amorphous In-Ga oxide (In:Ga = 3:1), In atom (bonded to 6 O; 3.22 Å from the defect) at an O vacancy (charge +2; the missing O was bonded to 2 In and 1 Ga; nearest metals Ga at 2.0 Å, In at 2.5 Å, In at 3.0 Å, In at 3.2 Å and Ga at 3.4 Å) by LAK on r2SCAN geometries (remark: such values missed their lab check, which had only other elements; a learned potential made the glass; includes a lasting rearrangement of the glass) → C_Q(¹¹⁵In) -168 MHz
amorphous In-Zn-O with In:Zn = 5:1, In atom (bonded to 6 O at 2.06 to 2.63 Å), quenched structure 3, no defects by DFT-r2SCAN (remark: such values missed their lab check, which had only other elements; a learned potential made the glass) → C_Q(¹¹⁵In) 238 MHz, asymmetry parameter of the nuclear quadrupole interaction 0.86